kesterite CdCu2GeS4 by HSE06 => theoretical electronic band gap 1.6 eV; vs experiment: CdCu2GeS4 (orthorhombic, Pmn21): band gap = 2.05 eV
Rh2TiMg (Fm-3m, cubic) by r2SCAN => theoretical electronic band gap 0.0 eV
NiCaC2 (Cc, monoclinic) by PBE => theoretical electronic band gap 0.2 eV
K2C2O5 (Imm2, orthorhombic) by HSE06 => theoretical electronic band gap 6.5 eV
MoCs2I6 (Amm2, orthorhombic) by r2SCAN+rVV10 => theoretical electronic band gap 1.7 eV
Lu(NO2)2Cl (Pmc21), no spin by r2SCAN => theoretical electronic band gap 3.0 eV
InHg2LiTe4 (I-42m, tetragonal) by r2SCAN+rVV10 => theoretical electronic band gap 0.8 eV
InCaSrN (Cmcm, orthorhombic) by r2SCAN => theoretical electronic band gap 0.0 eV